We ran HSE06 hybrid DFT on an interstitial C atom (C_i) in alpha-Al2O3 (space group No. 167) (in the q = -2 charge state) and found that its d(C–Al) for the 3rd nearest Al atom is 1.97 Å, its k_stretch(C–Al) for the 3rd nearest Al is 8.8 eV/Å², its C–Al distance (4th nearest Al atom) is 1.98 Å and its spring constant along the line from carbon to the 4th closest aluminum atom is 6.7 eV/Å².
We ran HSE06-D3(BJ)//r2SCAN+rVV10 on the reaction O-H* + Ti(NMe2)4 → O-Ti(NMe2)3* + HNMe2 (first ligand exchange) on hydroxylated MgO(111), with 13.1 bridging OH per nm² (A_cell = 0.91 nm²) (remark: crowded by its periodic images) and found that its theoretical E_LUMO − E_HOMO of the thin slab in the TS configuration (surface states counted) is 2.94 eV.
We ran RPBE//r2SCAN+rVV10 on the reaction PH3(g) → PH2* + H* (dissociative adsorption) at two neighbouring top atoms (bare C and bare C) on otherwise H-covered 4H-SiC(000-1) (0.98 nm² cell) (remark: not checked against measurements) and found that its adsorption energy of the reactant before it reacts (negative values mean binding) is -0.97 eV and its energy change on going from the separated reactants to the product is -3.27 eV.
When the reaction MoH2Cp2* + O* → MoH2(cyclo[CCHCHCHCH])(Cp)* + OH* on Mo(111) is calculated with optB88-vdW//rev-vdW-DF2 (remark: the same calculation in rev-vdW-DF2 missed its lab check; an adsorbate's ring lies on the surface, and has nearly left its metal; further bonds break past the saddle), the activation energy Ea (reference: reactants adsorbed separately) is 1.31 eV.
We ran LAK on r2SCAN geometries on an O atom (bonded to 2 Ga and 1 Zn at 1.84 to 1.94 Å) in non-crystalline Ga-Zn oxide of metal composition Ga:Zn = 1:1 (undefected host, quenched structure no. 8) (remark: such values missed their lab check; a learned potential made the glass) and found that its ¹⁷O quadrupolar coupling constant C_Q is 5.14 MHz.
When the reaction Hf(NH2)Br4* → Hf(NH2)Br3* + Br* on Hf/N-terminated HfN(100) is calculated with harmonic transition-state theory on r2SCAN+rVV10//rev-vdW-DF2 (remark: the same calculation in rev-vdW-DF2 missed its lab check on barriers), the log10 of the forward rate constant in s⁻¹ at 200 °C is 7.2, the log10 of the forward rate constant in s⁻¹ at 300 °C is 8.1, the log10 of the forward rate constant in s⁻¹ at 400 °C is 8.8 and the log10 of the reverse rate constant in s⁻¹ at 300 °C, per site at unit coverages is 1.9.
When a substitutional Os impurity at the Ge site (Os_Ge) in rutile GeO2 (space group No. 136) (lowest formation energy configuration for each q) is calculated with r2SCAN meta-GGA (remark: the spin is unsure; not checked against measurements), the E(+/0) - E_VBM is 0.95 eV, the dε(+1/0)/dP, referenced to the VBM is -1 meV/GPa and the pressure coefficient of the depth of the (+1/0) charge transition level below the conduction band edge is 52 meV/GPa.
When the band of the antisymmetric deformation of CH3 bonded to O (6 modes per cell) at the reacting site after the step Si-H* + Hf(OMe)4 → Si-Hf(OMe)3* + MeOH on Si(100)-(2×1):H with one H bonded to each Si of every dimer (1.2 nm² per periodic cell) is calculated with rev-vdW-DF2 (remark: not checked against measurements; the product may have lower forms), the IR band intensity per simulation cell (electric field along the surface normal) is 11 km/mol.
When a shorted capacitor of polar (Pca21) Hf0.5Zr0.5O2 (111) between Ru(0001) electrodes (6 cation planes thick, ordered alloy, hcp Ru strained to fit the film, abrupt single-domain model, polarization counted from cubic fluorite, with Hf in place of all the outermost cations at its top interface, polarized away from the top interface) is calculated with RPBE on r2SCAN+rVV10 geometries (remark: the same calculation in HSE06 missed its lab check), the Φn (P pointing away from the interface) is 1.56 eV, the n-type Schottky barrier with polarisation pointing towards the interface is 1.83 eV, the hole Schottky barrier height with polarization pointing away from the interface is 2.58 eV and the depth of the valence-band maximum below the electrode Fermi level (P toward the interface) is 2.31 eV.
We ran PBEsol ΔSCF on r2SCAN+rVV10 geometries on a surface C atom (bonded to 2 H and Si, and to C of the adsorbate; 0.5 Å below the adsorbate-free surface's top heavy atom) beside reacted CF2 (turned into CHF2 (with H from the slab, on C)) on α-cristobalite SiO2(101) with 4.9 Si-CH3 per nm² (coverage 0.61 per nm²) (remark: its lab check passed, but had no case like this; other products may be lower) and found that its C 1s binding energy (referenced to the vacuum level of the adsorbate-free surface, calibrated to one measured line) is 289.57 eV.
We ran r2SCAN+rVV10 on a free-standing (111) film of 6 cation layers cut from monoclinic (P21/c) ZrO2 (bare, doped with 2 Al for Zr and 1 O vacancy per 49 Å² cell, dopants in the middle layers) (remark: not checked against measurements) and found that its average bond-vector distortion on doping, cation layer 1 from the surface, two-face average is 0.04 Å, its average bond-vector distortion on doping, cation layer 2 from the surface, two-face average is 0.15 Å and its average bond-vector distortion on doping, cation layer 3 from the surface, two-face average is 0.30 Å.
We ran LAK on r2SCAN geometries on a Ga atom (with a share of the trapped electrons; neighbours O at 1.86, 1.92 and 2.08 Å; nearest metal Zn at 2.40 Å; 2.67 Å from the defect) at an O vacancy holding one H (charge -1; as H on metal; the missing O was bonded to 3 In and 1 Ga; nearest metals In at 2.2 Å, In at 2.6 Å, Ga at 2.7 Å, In at 2.8 Å and In at 3.3 Å) in In-Ga-Zn oxide (amorphous, 5:1:6 metal atomic ratio) (remark: such values missed their lab check; a learned potential made the glass; it may ionize in a larger cell; metals trap two of the electrons, and in HSE06 such forms are almost never as stable as charge +1) and found that its C_Q (e²qQ/h) of ⁷¹Ga is 25.1 MHz and its asymmetry ηQ of the quadrupole coupling tensor is 0.22.
We ran rev-vdW-DF2 on the reaction CH* → C* + H* on Co/Si-terminated CoSi(100) precovered with 15.4 Si per nm² (slab cell with a surface area of 1.17 nm²) (remark: this method missed its lab check on clean surfaces' barriers) and found that its energy barrier for the surface reaction from the adsorbed initial state is 2.10 eV and its transition-state energy relative to that on the clean surface, both referenced to the gas phase is -0.61 eV.
When an N atom (bonded to 3 Si at 1.73 to 1.83 Å; 3.2 Å from the defect's centre; 0.3 Å into the amorphous SiO2 from the interface) at a Si dangling bond (backed by three Si) with N in place of the Si (charge 0; 1.8 Å into the Si from the interface) in a stack of nitrided SiO2 film on the Si(001) substrate is calculated with HSE06 ΔSCF (remark: atoms' shifts narrowly missed their lab check; one small model of the interface), the N 1s BE (vs. Si VBM, calibrated to one measured peak) is 397.54 eV.
When the gas-phase ligand exchange Rh(hfac)(CO)2 + AlH(CH3)2 → RhH(CO)2 + Al(hfac)(CH3)2 (hfac: hexafluoroacetylacetonate) is calculated with transition-state theory with Eckart tunneling on PW6B95-D3(BJ)//ωB97X-D3(BJ) (remark: not checked against measurements; overstated, as the saddle lies below the reactants), the log₁₀ of the rate coefficient in cm³ molecule⁻¹ s⁻¹ at 100 °C in the high-pressure limit is -11.8, the log₁₀ of the rate coefficient in cm³ molecule⁻¹ s⁻¹ at 200 °C in the high-pressure limit is -12.5, the log₁₀ of the rate coefficient in cm³ molecule⁻¹ s⁻¹ at 300 °C in the high-pressure limit is -13.0 and the log₁₀ of the rate coefficient in cm³ molecule⁻¹ s⁻¹ at 400 °C in the high-pressure limit is -13.3.
When an interstitial W atom (W_i) in RuSi (space group No. 221) is calculated with PBEsol on r2SCAN geometries (remark: not checked against measurements; it pushes an atom of Si off its site), the E_sol(W) vs. bulk W is 8.30 eV.
We ran optB88-vdW//rev-vdW-DF2 on SiCl2F2(ads) → SiCl2F(ads) + F(ads) on NiSi(010) (Ni/Si termination, b < a < c) (remark: not checked against measurements) and found that its ΔEr (each adsorbed species calculated separately) is -0.90 eV.
When rutile GeO2:Ta (P42/mnm) with Ta_Ge on 6.25% of Ge sites, 2.2×10²¹ cm⁻³ (periodically repeated neutral dopants, lattice constants fixed at the undoped r2SCAN values, no SOC) is calculated with TASK on r2SCAN geometries (remark: not checked against measurements), the CBM weight on Ta is 1.3 % and the CB edge exchange splitting (minority spin minus majority spin) is 0.027 eV.
We ran LAK on r2SCAN geometries on an O atom (bonded to 1 Ga and 3 Zn at 1.90 to 2.15 Å) in non-crystalline Ga-Zn oxide of metal composition Ga:Zn = 1:5 (undefected host, quenched structure no. 7) (remark: such values missed their lab check; a learned potential made the glass; the sign means little, as η is near 1) and found that its ¹⁷O quadrupolar coupling constant C_Q is 2.75 MHz.
When the etch step *GaBr + HBr(g) → *GaBr-Br + H (on 1 P), where Br is shared with Ga (HBr splitting its H-Br bond; once the site has reacted with 1 HBr) on GaP(110) at zero adsorbate coverage (1.25 nm² slab cell) is calculated with HSE06-D3(BJ)//r2SCAN+rVV10 (remark: not checked against measurements; a barrierless path may exist; a higher saddle may lie on the way; the saddle covers only a later part of the step), the activation barrier from the start of the path is 1.12 eV and the transition-state energy relative to the separated reactants is -0.76 eV.
When vacancy-assisted Ir migration in AuAl2 (space group No. 225) (on the Al sublattice, in a pair with one Al vacancy) is calculated with optB86b-vdW on r2SCAN geometries (remark: not checked against measurements), the solute–vacancy binding energy (positive = attractive) is 1.28 eV.
We ran LAK on r2SCAN geometries on an O atom (bonded to 2 Ga and 1 Zn; 3.06 Å from the defect) at an O vacancy holding one H (charge +1; as H on metal; the missing O was bonded to 2 Ga and 1 Zn; nearest metals Zn at 1.7 Å, Ga at 1.8 Å, Ga at 3.1 Å, Ga at 3.3 Å and Ga at 3.3 Å) in amorphous Ga-Zn oxide (Ga:Zn = 2:1) (remark: such values missed their lab check; a learned potential made the glass) and found that its ¹⁷O quadrupolar coupling constant C_Q is -4.18 MHz.
When a Ga atom (bonded to 4 O; 3.62 Å from the defect) at an O vacancy holding one H (charge -1; as H on metal; the missing O was bonded to 1 Ga and 3 Zn; nearest metals Ga at 1.7 Å, Zn at 1.9 Å, Zn at 2.1 Å, Zn at 2.3 Å and Ga at 3.5 Å) in non-crystalline Ga-Zn oxide of metal composition Ga:Zn = 1:2 is calculated with r2SCAN meta-GGA (remark: not checked against measurements; a learned potential made the glass; metals trap two of the electrons, and in HSE06 such forms are almost never as stable as charge +1; without the cell's charged background, about 0.2 eV higher per unit of positive charge; with the core hole its sign may differ), the initial-state contribution to the Ga 1s binding energy shift from the average over Ga atoms in the defect-free film is -0.16 eV and the initial-state chemical shift of the Ga 1s XPS binding energy from the same atom's defect-free value is -0.15 eV.
We ran r2SCAN with half a core hole on an O atom (neighbours Zn at 1.86 Å (which has 3 O), Ga at 1.87 Å (4 O), Ga at 1.89 Å (4 O); 3.33 Å from the defect) at an O vacancy (charge +2; the missing O was bonded to 2 In and 1 Ga; nearest metals In at 2.3 Å, In at 2.3 Å, Ga at 3.2 Å, Ga at 3.3 Å and Ga at 3.3 Å) in In-Ga-Zn oxide (amorphous, 1:1:2 metal atomic ratio) (remark: such values missed their lab check; a learned potential made the glass; includes a lasting rearrangement of the glass) and found that its O K-edge XANES onset shift (same atom, with defect minus without) is -0.35 eV and its ΔE_centroid (O K-edge XAS, relative to the same atom without the defect) is -0.04 eV.